SrHOI [C2/m, monoclinic], Br-on-I substitution, 12.5% Br by hybrid DFT (HSE06) -> unit cell dimension a 12.15 Å, unit-cell edge length b 4.388 Å, unit-cell parameter c 7.600 Å, average distance from the impurity site to the 2 nearest atoms 3.227 Å, lattice volume change on a per-atom basis -1.442 %
PtNbB [Cmcm, orthorhombic], neutral B monovacancy, 30-atom cell by hybrid DFT (HSE06) -> average DOS within approximately ±0.4 eV of the Fermi level 0.339 states/eV per atom
Ni3PdSr2As4 [P-4m2, tetragonal], neutral Ni monovacancy (4-fold site), 30-atom cell, from the pure elements by PET-OMat-S (machine-learned potential) -> E_f 0.32 eV
dititanium nitride [P-3m1, trigonal], C-on-N substitution, 1 in 9 by DFT (LDA) -> average DOS within approximately ±0.4 eV of the Fermi level 0.840 states/eV per atom
Sr2LaTe3, (11-20) film, about 9 Å thick ({110} on the underlying cubic axes), with Ca for the outermost Sr by vdW-DF-cx -> work function 2.94 eV
ZnPdLa2O6 [R-3, rhombohedral], neutral La monovacancy, 30-atom cell, from the pure elements by DFT-PBEsol -> E_f 11.91 eV
Bi4SnS7 [P-3m1, trigonal], P-on-S substitution (site 2 of 4), 1 in 21 by r²SCAN+rVV10 -> unit cell dimension a 4.019 Å, unit-cell parameter c 22.06 Å, average distance from the impurity site to the 3 nearest atoms 2.699 Å, lattice volume change on a per-atom basis -0.360 %
Al2Cu4Sr3 [C2/m, monoclinic], K-on-Sr substitution (15-fold site), 1 in 9 by DFT (r2SCAN) -> unit cell dimension a 11.29 Å, unit-cell edge length b 4.345 Å, unit-cell parameter c 8.649 Å, average distance from the impurity site to the 15 nearest atoms 3.573 Å, lattice volume change on a per-atom basis 0.917 %